formula	functional	surface energy [J/m²]	clearing potential [eV]	distance to a phase boundary [eV]	segregation energy [eV]
Ge in the Si(001) surface at a strain of +1% and Sb chemical potential Δμ = −0.06 eV	r²SCAN	0.345	-1.10	1	-0.0493